First-principles data

crystal, symmetry, case, functional, result
one Re atom on free-standing monolayer 1H-WSe2 with O in place of one Se of the upper face, -, where it lands from above, r2SCAN+rVV10, "Bader effective charge of Re, positive for electron loss 0.46 e; Hirshfeld moment on Re 0.66 μ_B; net spin moment 1 μ_B; minimum Re–O distance 2.15 angstrom; minimum Re–W distance 2.33 angstrom; minimum Re–Se distance 2.36 angstrom"
molybdenum disilicide, "I4/mmm, tetragonal", "cleavage along a (001) plane doped with Re at Mo sites, C11b structure, 2.44 Re per nm² or 1 per 4 primitive cells of the plane, charge-neutral cell, cleaved between atomic planes 1.33 Å apart, Si-terminated on both sides, Re at the relaxed surface after cleavage", DFT-r2SCAN, QTAIM atomic charge q(Re) -0.84 e; minimum Re-Si distance 2.52 angstrom; height h_Re above the highest host surface atom -1.29 angstrom